- Rb$_{4}$ZnSbCl$_{3}$ (Pmn2$_{1}$): a calculation of effective masses (r2SCAN on HSE06's structure, without spin-orbit coupling) mean m* of the heavier charge carrier (r²SCAN) 0.29 m₀